## cubic CuPtAgAl [No. 216]
SevenNet-l3i5 (machine-learned potential) results
lowest optical phonon frequency at Γ (imaginary shown as negative): 101.8 cm⁻¹

## TiRh2Li [P4/mmm]
hybrid DFT (HSE06) results
lowest optical phonon frequency at Γ (imaginary shown as negative): 132.0 cm⁻¹